Calculated properties

With HSE06-D3(BJ)//r²SCAN+rVV10, we obtain for the reaction N2H4(g) → N2H3* + H* (dissociative adsorption; N2H3 goes to the Ga adatom and H to the N rest atom) at an adatom and the nearest rest atom (bare Ga and bare N) on 2×2 Ga adatom structure of clean GaN(000$\bar{1}$) (surface supercell of 1.05 nm²) (remark: not checked against measurements) an adsorption energy of the reactant before it reacts (negative values mean binding) of -1.90 eV and a reaction energy relative to the separated reactants of -3.01 eV.
With HSE06 on r²SCAN geometries, we obtain for an O atom (bonded to 3 In; 3.16 Å from the defect) at an O vacancy (charge +2; the missing O was bonded to 1 In, 1 Ga and 2 Zn; nearest metals In at 2.3 Å, Zn at 2.4 Å, Zn at 2.5 Å, Ga at 3.1 Å and Zn at 3.2 Å) in amorphous multicomponent oxide with In, Ga and Zn cations in a mole ratio of 4:1:1 (remark: such values missed their lab check; a learned potential made the glass; includes a lasting rearrangement of the glass) a ¹⁷O quadrupolar coupling constant C_Q of 5.95 MHz.
With rev-vdW-DF2//r²SCAN+rVV10, we obtain for MoOCl4 adsorbed on bare TiN(100) (1.16 nm² cell) (remark: not checked against measurements; the adsorbed molecule has a nearly broken bond) an E$_{ads}$ of the molecule (negative = bound) of -5.04 eV.
Calculations on the gas-phase reaction MoCp2Cl2 → MoCpCl2 + Cp with ωB97M-V//PBE0-D3(BJ) (remark: not checked against measurements; unsure, as CCSD(T) disagrees) yield an enthalpy of reaction at 298 K of 253.6 kJ mol⁻¹.
With B3LYP-D4/C-PCM, we obtain for the second reaction intermediate for Si–N bond cleavage by HF in the silicon nitride cluster model Si(NH$_2$)$_2$(OH)-N(SiH$_3$)$_2$ in aqueous solution (3 further explicit waters, etchant at 1 mol/L, associative path; at this point: adduct) a Si–N distance to the leaving group of 1.744 Å, a new-bond length d(Si–F) of 1.649 Å and a new bond–leaving group bond angle of 114 degrees.
Calculations on GeH2 adsorbed on α-cristobalite SiO2(101) with 4.9 single silanols per nm² (coverage 0.61 per nm², reacted: GeOH3 (with OH from the surface, on Si)) with ωB97M-V//r²SCAN+rVV10 (remark: the same calculation in r2SCAN+rVV10 missed its lab check; other products may be lower) yield a reaction energy for chemisorption from the gas, with reaction at the surface (negative = exothermic) of -0.71 eV.
Calculations on CH$_3$CN* → CH$_3$C* + N* on Al/Ni-terminated NiAl(110) with r²SCAN+rVV10//rev-vdW-DF2 (remark: the same calculation in rev-vdW-DF2 missed its lab check) yield an E$_a$ from the adsorbed reactant of 1.66 eV and a transition-state energy relative to the gas-phase reactant of 0.28 eV.
With r2SCAN, we obtain for P on Si's site next to a vacancy of N in β-Si3N4 (space group P63/m) (charge +2, on the N site with 3 Si at 1.73 to 1.74 Å, atom: P with 3 N at 1.68 to 1.72 Å, part of the defect) (remark: the vacancy's electrons may be shared out unevenly) a net Bader charge on P in the ground state of 2.26 e.
With ωB97M-V//ωB97X-D3(BJ), we obtain for the gas-phase dissociation SiCl2(SMe2) → SiCl(SMe2) + Cl (remark: not checked against measurements) a bond dissociation energy at 0 K of 4.39 eV.
With scalar-relativistic PBE0, we obtain for a single gas-phase pair of neutral C and Os atoms (lowest-energy electronic solution found, classical scattering integral over the repulsive part of the pair potential, energy as E$_{CM}$) (remark: not checked against measurements) a transport cross section at 100 eV of 2.54 Å², a transport cross section at 300 eV of 1.59 Å², a transport cross section at 1000 eV of 0.801 Å² and a transport cross section at 3000 eV of 0.376 Å².
With ωB97M-V//ωB97X-D3(BJ), we obtain for the polar dissociation of an isolated ClO$_2$F molecule to ClOF⁺ and O⁻ by electron impact (remark: not checked against measurements) a thermodynamic threshold (T = 0 K) of 12.19 eV.
Calculations on an In atom (bonded to 5 O; to 6 O without the defect; 3.03 Å from the defect) at an O vacancy (charge +2; the missing O was bonded to 3 In and 1 Ga; nearest metals In at 2.4 Å, In at 2.6 Å, Ga at 2.7 Å, In at 3.0 Å and Zn at 3.6 Å) in amorphous InGaZnO$_4$ with a low mass density of 4.75 g cm⁻³ with r2SCAN (remark: such values missed their lab check, which had only other elements; a learned potential made the glass; the structure isn't a minimum in HSE06; includes a lasting rearrangement of the glass) yield a ¹¹⁵In C_Q of 374 MHz and a quadrupolar asymmetry of 0.43.
With RPBE//PBE0-D3(BJ), we obtain for the gas-phase reaction AlH(CH3)Br → Al(CH3) + HBr (remark: the same calculation in ωB97M-V missed its lab check) an enthalpy of reaction at 298 K of 247.5 kJ mol⁻¹.
Calculations on surface-bound MoOBr$_4$ on silicon-terminated tetragonal MoSi$_2$(112) with rev-vdW-DF2 (remark: this method missed its lab check on binding energies; the surface itself rearranges; some starts fell apart, so it may be short-lived) yield a harmonic Gibbs free energy of adsorption at 10 Pa and 200 °C of -2.06 eV, a harmonic Gibbs free energy of adsorption at 10 Pa and 300 °C of -1.78 eV and a harmonic Gibbs free energy of adsorption at 10 Pa and 400 °C of -1.50 eV.
With a collision-limit estimate on ωB97M-V//PBE0-D3(BJ), we obtain for the gas-phase reaction InMe2Cl → InMe2 + Cl (remark: not checked against measurements) a log10 of the upper limit to the high-pressure-limit rate constant (s⁻¹) at 200 °C of -30.0, a log10 of the upper limit to the high-pressure-limit rate constant (s⁻¹) at 300 °C of -21.8 and a log10 of the upper limit to the high-pressure-limit rate constant (s⁻¹) at 400 °C of -16.0.
With rev-vdW-DF2, we obtain for the reaction Si2H6* + F* → SiH3SiH2* + HF* on Si-terminated C54-TiSi2(111) (remark: not checked against measurements) a reaction energy at infinite separation of the adsorbed species of 0.86 eV.